Compound	Symmetry	System	Method	Cell length a [angstrom]	Lattice parameter c [angstrom]	Density ρ [g/cc]	Mean nearest-neighbor separation [angstrom]
AgLaO2	R-3m, No. 166	P = 10 GPa	DFT (PBEsol)	3.678	17.86	6.639	2.065